With r²SCAN+rVV10, we obtain for K3Y3NpSe8 (No. 166) an E_hull of 17 meV atom⁻¹, a cohesive energy E_c of 4.78 eV atom⁻¹, a ρ of 4.56 g/cc and an energy of formation including the spin-orbit interaction of -1.957 eV atom⁻¹.

Calculations on MgAuO2 (No. 2) with r2SCAN yield an E_hull of 84 meV atom⁻¹, a cohesive energy E_c of 4.19 eV atom⁻¹, a ρ of 8.44 g/cc and an energy of formation including the spin-orbit interaction of -1.490 eV atom⁻¹.

Calculations on RbYFeBr6 (No. 5) with r²SCAN+U+rVV10 yield an E_hull of 36 meV atom⁻¹ and a ρ of 3.72 g/cc.

With r2SCAN, we obtain for SrHg(SeO3)2 (No. 148) an E_hull of 75 meV atom⁻¹, a cohesive energy E_c of 3.74 eV atom⁻¹, a ρ of 5.68 g/cc and an energy of formation including the spin-orbit interaction of -1.298 eV atom⁻¹.